Simulation summary

* SiBr(CH₃)₃ on the (110) surface of tungsten: optB88-vdW//rev-vdW-DF2 (remark: the same calculation in rev-vdW-DF2 missed its lab check) adsorption energy, with more negative values meaning stronger binding -0.84 eV, formation energy referenced to gas-phase CH₄, SiH₄, HBr and H₂ -1.19 eV
* NO/RuAl(110) adsorption system with a bare substrate, coverage 1.00 per nm², intact: rev-vdW-DF2 (remark: the same calculation in r2SCAN+rVV10 missed its lab check; at best metastable, as a reacted form is lower in r2SCAN+rVV10) E_ad (negative values indicate attraction to the surface) -2.86 eV
* HfI₄ precursor or gas species adsorbed on hydroxylated anatase TiO₂(001), terminal OH site density 4.7/nm², coverage 0.78 per nm², intact: HSE06-D3//r2SCAN+rVV10 (remark: not checked against measurements; the real surface's reconstruction is left out) E_ad (negative values indicate attraction to the surface) -1.88 eV
* pyridine adsorbed on hydroxylated bixbyite In2O3(111), with 3.4 bridging OH per nm², coverage 0.56 per nm², intact: rev-vdW-DF2//r2SCAN+rVV10 (remark: not checked against measurements) E_ad (negative values indicate attraction to the surface) -0.93 eV